Calculated properties

Compound & Symmetry & Case & Theory & Remark & Result \\
\hline
indium gallium aluminum antimonide InGa$_{4}$AlSb$_{6}$ & P3m1 & - & GGA-PBE & - & ρ 5.113 g/cc; mean distance to the closest neighbouring atom 2.713 Å; length of lattice vector a 4.436 Å; lattice constant c 21.94 Å; average Sb-site bond length (4 nearest neighbors) 2.726 Å \\
Ru-Co-Ni compound Ru$_{2}$CoNi & Fm-3m & under 6 GPa & PET-OMat-S (machine-learned potential) & - & volume per atom 12.1 Å³ per atom \\
cubic antiperovskite Na$_{3}$OI & - & +1.2% biaxial strain parallel to (001) & HSE06@PBE & - & calculated band gap E$_{g}$ 3.41 eV \\
elpasolite Cs2LiYCl6 & Fm-3m & - & GGA-PBEsol & - & low-frequency dielectric constant 10.1 \\
Ni2PAs & P-6m2 & +3% biaxial strain in the (0001) plane, other dimensions held & PET-OMAD-S (machine-learned potential) & without LO-TO splitting & top zone-centre optical mode 308 cm⁻¹ \\
ordered W$_{0.4}$Mo$_{0.6}$ & R-3m & under 10 GPa & GGA-PBEsol & - & electronic density of states near the Fermi level (within about 0.2 eV) 0.763 states/eV per atom \\
NbS2 & P63/mmc & - & PBE+D3(BJ) & - & electronic density of states near the Fermi level (within about 0.2 eV) 0.851 states/eV per atom; Drude ħω_p (rms average over x, y and z) 3.361 eV; ω$_{p}$ (basal plane) 3.654 eV; intraband plasma frequency ω$_{p}$ (E ∥ c) 2.681 eV; direction-averaged resistivity scaling figure of merit (ρ$_{0λ}$) 13.68 10⁻¹⁶ Ω m²; ρ$_{0λ}$ within the basal plane 10.89 10⁻¹⁶ Ω m² \\
As3 Ga2 In3 P2 & R3m & -0.5% biaxial strain parallel to (0001) & GGA-PBEsol & - & strain energy 0.487 meV per atom; ⟨σ$_{∥}$⟩ (tension positive) -0.651 GPa \\
In2B4N5As & Cm & - & rVV10 & - & ΔE$_{f}$ -0.40 eV atom⁻¹ \\
HfSnO4 & Cmmm & +0.8% biaxial strain in the (100) plane & GGA-PBE & - & length of lattice vector a 6.824 Å; cell parameter along the b axis 6.952 Å; lattice constant c 3.248 Å; ρ 7.784 g/cc; mean distance to the closest neighbouring atom 2.100 Å; minimum first-shell distance around Sn 2.096 Å \\
Mg-Ag-Al compound MgAg$_{2}$Al & Fm-3m & - & vdW-DF-C09 & - & frequency of the lowest Γ-point optical mode (negative values denote imaginary frequencies) 103.9 cm⁻¹ \\
F2 Nb1 S1 & P4/mmm & - & GGA-PBEsol & - & bulk modulus K 110 GPa \\